Computed values

MgSbAs in Pna21, orthorhombic
functional: LDA
remark: doubtful
mean electronic relative permittivity: 11.14
long-wavelength refractive index (mean over directions): 3.337

CaZn2SeO6 in R-3, rhombohedral, at the lattice parameters of CaZn2TeO6
functional: GAM
mean electronic relative permittivity: 4.008
long-wavelength refractive index (mean over directions): 2.002
birefringence (extraordinary less ordinary index): -0.168